Computed values

gaseous Rh(NH2)(chd), name: amido(1,3-cyclohexadiene)rhodium by ωB97X-D3(BJ) => zero-point energy correction 4.130 eV
gaseous MoF2(OH)⁺, triplet, cation of: difluoro(hydroxo)molybdenum by ωB97X-D3(BJ) => zero-point energy correction 0.462 eV, harmonic frequency of the softest vibrational mode 98 cm-1, ω_max (harmonic) 3756 cm-1
gaseous SiF3(NHMe), name: trifluoro(methylamino)silane by ωB97X-D3(BJ) => zero-point energy correction 1.761 eV
gaseous AlHBr2⁺, doublet, cation of: dibromohydridoaluminium by ωB97X-D3(BJ) => zero-point energy correction 0.242 eV
gaseous Ta(OMe)⁺, quartet, cation of: methoxotantalum by ωB97X-D3(BJ) (remark: a ground state's spin is unsure) => zero-point energy correction 1.141 eV, harmonic frequency of the softest vibrational mode 157 cm-1, ω_max (harmonic) 3206 cm-1
gaseous S(OH)2⁺, doublet, cation of: dihydroxosulfur by ωB97X-D3(BJ) => zero-point energy correction 0.762 eV, harmonic frequency of the softest vibrational mode 203 cm-1, ω_max (harmonic) 3684 cm-1
gaseous VCl3(NMe2)⁺, singlet, cation of: trichloro(dimethylamido)vanadium by ωB97X-D3(BJ) => zero-point energy correction 2.391 eV
gaseous InEtCl2⁻, doublet, anion of: dichloro(ethyl)indium by ωB97X-D3(BJ) => zero-point energy correction 1.798 eV
gaseous GeMeCl3⁺, doublet, cation of: trichloro(methyl)germane by ωB97X-D3(BJ) => zero-point energy correction 1.067 eV, harmonic frequency of the softest vibrational mode 114 cm-1, ω_max (harmonic) 3250 cm-1
gaseous NF3⁻, doublet, much stretched, anion of: nitrogen trifluoride by ωB97X-D3(BJ) => zero-point energy correction 0.189 eV
gaseous As(NMe2)2, name: bis(dimethylamido)arsenic by ωB97X-D3(BJ) => zero-point energy correction 4.488 eV
gaseous TaF3(OH), name: trifluoro(hydroxo)tantalum by ωB97X-D3(BJ) => zero-point energy correction 0.521 eV, harmonic frequency of the softest vibrational mode 142 cm-1, ω_max (harmonic) 3976 cm-1